First-principles data

When a (110) slab of L10 NiFe (film thickness 7.0 Å) is calculated with PBEsol, the surface energy is 2.82 J/m². We ran EAM (force field) on a (0001) slab of MoPb2 in P6422 (film thickness 5.0 Å) and found that its surface energy is 0.11 J/m².